With r2SCAN+rVV10, we obtain for Na$_2$S·5H$_2$O [Cmcm] a field gradient Vzz (S) of -1.79 ×10²¹ V/m², a field gradient's asymmetry (S) of 0.01, a quadrupole coupling size (S) of 3.00 MHz and a highest NQR line (S) of 1.50 MHz.
With r2SCAN+rVV10, we obtain for TlIn$_2$Br$_2$Cl [I4/mmm] a field gradient Vzz (Br) of -0.24 ×10²¹ V/m², a field gradient's asymmetry (Br) of 0.00, a quadrupole coupling size (Br) of 1.82 MHz, a highest NQR line (Br) of 0.910 MHz, a field gradient Vzz (Cl) of 0.072 ×10²¹ V/m² and a field gradient's asymmetry (Cl) of 0.00.
Calculations on In$_4$GaI$_5$ [I4/m] with r2SCAN+rVV10 yield a field gradient Vzz (In) of 0.68 ×10²¹ V/m², a field gradient's asymmetry (In) of 0.64, a quadrupole coupling size (In) of 12.7 MHz, a highest NQR line (In) of 2.05 MHz, a field gradient Vzz (Ga) of 1.75 ×10²¹ V/m² and a field gradient's asymmetry (Ga) of 0.00.
With r2SCAN+rVV10, we obtain for Cd3Te2Se [Cc] a field gradient Vzz (Se) of 1.61 ×10²¹ V/m² and a field gradient's asymmetry (Se) of 0.30.
With r²SCAN, we obtain for SrMgNiGe$_2$ [I$\bar{4}$m2] a field gradient Vzz (Ge) of -7.45 ×10²¹ V/m², a field gradient's asymmetry (Ge) of 0.94, a quadrupole coupling size (Ge) of 35.3 MHz and a highest NQR line (Ge) of 5.44 MHz.
With r²SCAN, we obtain for CaAgAu$_2$Zn$_2$ [P$\bar{3}$m1] a field gradient Vzz (Ca) of -0.91 ×10²¹ V/m², a field gradient's asymmetry (Ca) of 0.00, a quadrupole coupling size (Ca) of 0.895 MHz, a highest NQR line (Ca) of 0.192 MHz, a field gradient Vzz (Ag) of 3.23 ×10²¹ V/m² and a field gradient's asymmetry (Ag) of 0.00.
With r²SCAN, we obtain for La2Ni9Al [Cmmm] a field gradient Vzz (La) of 7.50 ×10²¹ V/m², a field gradient's asymmetry (La) of 0.16, a quadrupole coupling size (La) of 37.4 MHz, a highest NQR line (La) of 7.99 MHz, a field gradient Vzz (Al) of 2.86 ×10²¹ V/m² and a field gradient's asymmetry (Al) of 0.69.
With r²SCAN, we obtain for Hf$_3$TiRu$_4$ [Pmmm] a field gradient Vzz (Ti) of -0.51 ×10²¹ V/m², a field gradient's asymmetry (Ti) of 0.38, a quadrupole coupling size (Ti) of 3.05 MHz and a highest NQR line (Ti) of 0.644 MHz.
Calculations on Ra$_4$SiI$_4$ [C2/m] with r2SCAN+rVV10 yield a field gradient Vzz (Si) of -0.80 ×10²¹ V/m² and a field gradient's asymmetry (Si) of 0.32.
With r2SCAN+U, we obtain for CuMg$_2$Ta$_2$O$_8$ [C2/c] a field gradient Vzz (Cu) of 22.3 ×10²¹ V/m², a field gradient's asymmetry (Cu) of 0.00, a quadrupole coupling size (Cu) of 119 MHz, a highest NQR line (Cu) of 59.4 MHz, a field gradient Vzz (Mg) of 1.53 ×10²¹ V/m² and a field gradient's asymmetry (Mg) of 0.54.
With r2SCAN+rVV10, we obtain for TlErMgBr$_6$ [P$\bar{3}$1c] a field gradient Vzz (Tl) of -2.10 ×10²¹ V/m², a field gradient's asymmetry (Tl) of 0.00, a field gradient Vzz (Mg) of -0.114 ×10²¹ V/m², a field gradient's asymmetry (Mg) of 0.00, a quadrupole coupling size (Mg) of 0.549 MHz and a highest NQR line (Mg) of 0.165 MHz.
Calculations on Sr2Au4Sn3Bi [P-4m2] with r²SCAN yield a field gradient Vzz (Sr) of 1.44 ×10²¹ V/m², a field gradient's asymmetry (Sr) of 0.43, a quadrupole coupling size (Sr) of 10.6 MHz, a highest NQR line (Sr) of 1.75 MHz, a field gradient Vzz (Bi) of -30.5 ×10²¹ V/m² and a field gradient's asymmetry (Bi) of 0.00.
Calculations on TlCaScBr6 [P-31c] with r2SCAN+rVV10 yield a field gradient Vzz (Tl) of -0.52 ×10²¹ V/m², a field gradient's asymmetry (Tl) of 0.00, a field gradient Vzz (Ca) of 0.46 ×10²¹ V/m², a field gradient's asymmetry (Ca) of 0.00, a quadrupole coupling size (Ca) of 0.454 MHz and a highest NQR line (Ca) of 0.097 MHz.
Calculations on AgCuAl$_2$S$_4$ [I$\bar{4}$2m] with r²SCAN yield a field gradient Vzz (Ag) of -3.99 ×10²¹ V/m², a field gradient's asymmetry (Ag) of 0.00, a field gradient Vzz (Cu) of -3.05 ×10²¹ V/m², a field gradient's asymmetry (Cu) of 0.00, a quadrupole coupling size (Cu) of 16.2 MHz and a highest NQR line (Cu) of 8.10 MHz.
With r²SCAN, we obtain for Sc$_2$Ru$_5$AlSi$_2$ [P4/mbm] a field gradient Vzz (Sc) of -2.91 ×10²¹ V/m², a field gradient's asymmetry (Sc) of 0.59, a quadrupole coupling size (Sc) of 15.5 MHz, a highest NQR line (Sc) of 3.20 MHz, a field gradient Vzz (Al) of 0.91 ×10²¹ V/m² and a field gradient's asymmetry (Al) of 0.00.
With r2SCAN+rVV10, we obtain for PbTe [I4/mmm] a field gradient Vzz (Pb) of -23.9 ×10²¹ V/m², a field gradient's asymmetry (Pb) of 0.00, a field gradient Vzz (Te) of 3.52 ×10²¹ V/m² and a field gradient's asymmetry (Te) of 0.00.